DFT results

[r2SCAN on r2SCAN+rVV10 geometries] hydroxylated wurtzite ZnO(10-10) (OH_t 3.0 nm⁻², OH_br 3.0 nm⁻², H₂O 3.0 nm⁻²), Ti atom (in C9H21O3Ti; bonded to 3 O, and to O of the surface) of the adsorbed product of the step O-H* + Ti(OiPr)4 → O-Ti(OiPr)3* + iPrOH, surface concentration Γ = 0.75 nm⁻² (remark: the product may have lower forms): ground-state Bader charge of Ti = 2.19 e
[r2SCAN on r2SCAN+rVV10 geometries] pristine titanium (0001) substrate, surface Ti atom (bonded to 9 Ti, and to 2 O of the adsorbate; 0.2 Å above the adsorbate-free surface's top heavy atom; one of 2 alike) beside reacted RuO4 (split into ORu (on Ti) and 3 × O (on Ti)), surface concentration Γ = 0.84 nm⁻² (remark: other products may be lower): ground-state Bader charge of Ti = 0.93 e, Ti Bader charge (core-hole state, incl. hole charge) = 0.40 e, CLS_max − CLS_min for Ti 2p3/2 over like atoms (initial state) = 0.08 eV